Simulation summary

[r2SCAN meta-GGA] Pt3Nd7 [P6_3mc]: B_0 = 56 GPa
[r2SCAN meta-GGA] Zr4YN6 [Cmcm]: B_0 = 217 GPa